DFT results

Within r2SCAN, the (11-26) surface of rhombohedral ScFeCo2 (No. 166) is found to have a work function of 3.96 eV.
The (114) surface of tetragonal Sr2Pd4As3 (No. 119) was studied in r2SCAN, where its work function equals 3.91 eV.